Task: estimate the a learned potential, on slabs that it relaxed and DFT didn't result for YMoF6 (space group R-3).
Answer: average surface energy of the equilibrium crystal shape from slabs relaxed with a machine-learned potential rather than DFT 0.82 J/m², area fraction of the dominant facet family in the Wulff shape (MLIP-relaxed slabs, no DFT relaxation) 42 %, flatness of the Wulff construction from slabs optimized with a machine-learned interatomic potential and not with DFT 1.035, equilibrium crystal shape (ECS) elongation from MLFF-relaxed slabs without DFT relaxation 1 and equilibrium morphology sphericity (slabs optimised by ML potential, not by DFT) 0.93

Task: estimate the r²SCAN+rVV10 result for the (21-30) surface of Na6ZnO4 (space group P63mc).
Answer: surface energy 0.70 J/m²

Q: What does r²SCAN give for CsSb2S4 (space group P-1)?
A: The average volume per atom is 30.0 Å^3/atom.

Task: estimate the RPBE result for Ca5Pd2Sb(001) (space group I4/mcm).
Answer: energy of hydrogen adsorption with the revised Perdew–Burke–Ernzerhof (RPBE) functional -0.38 eV

Task: estimate the r²SCAN result for Er2RuZn3(10-11) (space group R-3m) (remark: on (10−11), C next to Er, H to Er and Zn).
Answer: r2SCAN CH4* dissociation barrier 0.85 eV, kinetic barrier to dissociative adsorption of CH4 gas with the r2SCAN meta-GGA 0.603 eV, r2SCAN energy of CH4 fragments coadsorbed on neighboring sites -0.63 eV and r2SCAN saddle-point energy for CH4 dissociation 0.60 eV

Q: What does r²SCAN give for U2CoGe2(20-1) (space group C2/m)?
A: The surface energy is 0.99 J/m².

Task: estimate the r²SCAN result for alpha-MnAs (space group P63/mmc).
Answer: elastic shear modulus 45 GPa and modulus of elasticity 111 GPa

Task: estimate the HSE06 result for In2AlN3 (space group Cmc21).
Answer: net magnetic moment μ 0.00 μB/atom

Task: estimate the learned potential, on a structure that it relaxed and DFT didn't result for the (112) surface of MnCuAl2 (space group I4/mmm) (slab: large).
Answer: O adsorption energy from a machine-learned potential (geometry optimized with that potential, not DFT) -1.512 eV

Q: What does r²SCAN give for SrSeO3 (space group P21/m)?
A: The electron density-of-states effective mass is 2.98 m0, the density of states effective mass of holes m_dh is 4.19 m0, the minimum CB to CB+1 separation ΔE_min around the CBM is 0.52 eV, the electron effective mass in the lightest direction is 1.16 m0, the effective electron mass m_n* in the direction of largest mass is 4.21 m0 and the magnitude of the exchange splitting of the conduction band edge is 0.00 eV.

Task: estimate the r²SCAN result for Li3YN2 (space group Ia-3).
Answer: crystal density 3.21 g cm⁻³, decomposition energy ΔE_d (compound minus competing phases) 10 meV per atom and cohesive energy of the solid 4.01 eV/atom

Task: estimate the r²SCAN result for the (10-13) surface of BaYPd8B2 (space group P6/mmm).
Answer: surface energy 1.36 J/m²

Task: estimate the r²SCAN+U result for Mg7Ni16GaO32 (space group I-42m).
Answer: average volume per atom 10.0 Å^3/atom

Q: What does r²SCAN give for the (103) surface of Ti6ON2 (space group P42/mnm)?
A: The work function φ is 3.10 eV.

Task: estimate the r²SCAN result for Sn7RuW8O32(001) (space group C2).
Answer: surface energy 0.48 J/m²

Q: What does r²SCAN+rVV10 give for Be2Ge2As3P (space group C2)?
A: The E_form is -0.27 eV/atom.

Task: estimate the r²SCAN result for Cs2CaCl4 (space group I4/mmm).
Answer: elongation of the Wulff shape 1, degree of flatness of the equilibrium particle shape 1.84, fraction of the Wulff shape covered by the predominant {hkl} family 50 %, area-weighted mean surface energy from the Wulff construction 0.16 J/m², formation energy of a 5 nm nanoparticle -2.469 eV/atom and sphericity of the equilibrium crystal shape 0.80

Q: What does PBEsol give for Sc4V23NiGe24 (space group C2)?
A: The net magnetic moment μ is 0.00 μB/atom.

Q: What does r²SCAN give for Ba4Cr2WMoO12 (space group R-3m)?
A: The elastic shear modulus is 95 GPa and the modulus of elasticity is 238 GPa.

Q: What does band alignment in G0W0 (on r²SCAN's bands) give for the (001) surface of Ag2MgSiTe4 (space group I-42m)?
A: The G0W0 ionization potential of the most stable surface is 5.62 eV and the EA (G0W0) is 3.99 eV.

Q: What does r²SCAN give for HoPtSb (space group F-43m) (remark: 4f moments left out)?
A: The net magnetic moment μ is 0.00 μB/atom.

Q: What does HSE06 give for MgHgSi2As4 (space group I-4)?
A: The calculated smallest direct gap is 1.49 eV.

Task: estimate the r²SCAN result for Ba24FeSn7O40 (space group C2) (remark: the magnetic order is undecided).
Answer: net magnetic moment μ 0.06 μB/atom

Task: estimate the r²SCAN+rVV10 result for Li2BaMg2Si2 (space group R-3m).
Answer: elastic shear modulus 35 GPa and modulus of elasticity 83 GPa